First-principles data

| formula | symmetry | functional | remark | maximum local magnetic moment [μB] | spontaneous magnetization [T] | abs((N_↑ − N_↓)/(N_↑ + N_↓)) at EF [%] | energy change from FM to the most stable non-FM ordering [meV per magnetic atom] |
|---|---|---|---|---|---|---|---|
| Ag5TiS4 | P-1 | r2SCAN+rVV10 | the magnetic order is undecided | 0.40 | 0.00 | 0.00 | -2 |